r2SCAN run on substitutional Ru on the Ni site at the Σ3 (112)[1-10] symmetric tilt grain boundary of CsCl-type NiAl, Ni-site substitution, d = 1.3 Å from the GB plane, GB area per solute 0.80 nm² (remark: not checked against measurements) finished: segregation energy from a substitutional site in bulk NiAl (negative if bound) = 0.14 eV